Computed values

the zirconium nitride (100) (Fm$\bar{3}$m)/zinc sulfide (100) (F$\bar{4}$3m) contact, coincidence cell 2 was studied in r2SCAN+rVV10 with HSE06 band edges (remark: this method failed a lab check: a barrier's change between two metals on one substrate), where its electron barrier equals 0.0739 eV and its hole barrier equals 3.33 eV.

Within r2SCAN+rVV10, the copper germanide (001) (Pmmn)/zinc oxide (10$\bar{1}$0) (P6$_3$mc) interface (remark: this method failed a lab check: work of separation) is found to have a work of separation of 1.34 J/m².

Ni2BeZn (P4/mmm) (partner: GaN(10-10)) was studied in r2SCAN with HSE06's edges, where its Schottky barrier for electrons against GaN(10−10) by r2SCAN with HSE06's edges equals 1.50 eV and its Schottky barrier for holes against GaN(10−10) by r2SCAN with HSE06's edges equals 1.70 eV.

the barium selenide (100) (Fm$\bar{3}$m)/scandium vanadate (110) (I4$_1$/amd) interface was studied in r2SCAN+rVV10, where its work of separation equals 0.392 J/m², its shortest distance across equals 2.75 Å and its interface dipole equals -0.592 eV.

the AlGaAs$_2$ (001)–molybdenum interface was studied in DFT-r2SCAN, where its interface energy equals 1.48 J/m².

Fm-3m ScSe(100) on Fm-3m Rb2O(100) was studied in r2SCAN+rVV10, where its shortest distance across equals 3.42 Å and its interface dipole equals 1.98 eV.

Within r2SCAN+rVV10, Fm-3m Th(111) on P63mc AlN(0001)A is found to have a shortest distance across of 2.37 Å and an interface dipole of 0.804 eV.

Within r2SCAN+rVV10 with HSE06 band edges, C2/c BiVO4(010) on P43212 ZnP2(001) is found to have a valence offset (film less substrate) of -1.96 eV and a conduction offset (film less substrate) of -0.950 eV.

Within HSE06 + SOC, the Ge$_{1-x}$Sn$_x$ (x = 0.125)/Si$_{1-x}$Sn$_x$ (x = 0.125) heterojunction, coherently strained to (001)-oriented Si$_{0.875}$Sn$_{0.125}$ is found to have an electron barrier from the first layer into the second of -0.300 eV, a hole barrier from the first layer into the second of 0.808 eV and a computed second layer's gap of 0.829 eV.

Within r2SCAN+rVV10 with HSE06 band edges, the NbRh$_3$ (100) (Pm$\bar{3}$m)/germanium telluride (11$\bar{2}$0) (R3m) contact (remark: this method failed a lab check: a barrier's change between two metals on one substrate) is found to have an electron barrier of 0.694 eV.

Within DFT-r2SCAN, trigonal V$_4$N (P3$_1$21) is found to have a computed band gap of 0.00 eV.

Within DFT-PBEsol, the (101) surface of Cr5B6 (Cmmm) (no spin) is found to have a surface energy of 2.94 J/m2.